Within LDA, the (10-10) surface of Ti3Co2Ga3 [P-62m] (22.8 Å film) is found to have a work function of 4.3 eV.

Within PBEsol, a (10-10) slab of Ca3RhIn3Ge2 (about 13 Å thick (on the ordered crystal's own axes), with Sr for the outermost Ca) is found to have a work function of 2.8 eV.